* amorphous SiO<sub>2</sub> with 4.1 OH/nm², reaction aniline → NHPh* + H* (by N-H scission, opening one of the surface's Si-O bonds), 1.45 nm² supercell: r2SCAN+rVV10 (remark: one patch of a glass that a learned potential made; the slab has a lower form) length of the new H-O bond in the product 0.97 Å, length of the new N-Si bond in the product 1.72 Å
* amorphous HfO2 with 6.7 OH per nm², reaction BuSH → SBu* + H* (by S-H scission; BuSH = butanethiol), 1.19 nm² cell: r2SCAN+rVV10 (remark: one patch of a glass that a learned potential made; the product is barely a minimum) length of the new H-O bond in the product 1.10 Å, length of the new S-Hf bond in the product 2.68 Å
* amorphous TiO<sub>2</sub> with 4.1 OH/nm², reaction C2H5O* → C2H4 + O* + H* at a full inhibitor layer of ethanol (bound by EtOH + OH* → C2H5O* + H2O; 4.1 per nm²), 1.46 nm² supercell: r2SCAN+rVV10 (remark: one patch of a glass that a learned potential made) length of the new H-O bond in the product 0.97 Å